## Cu₇Sb (P2₁/m, monoclinic)
DFT (r2SCAN) results
mean energy of a set of vacancies: -0.25 eV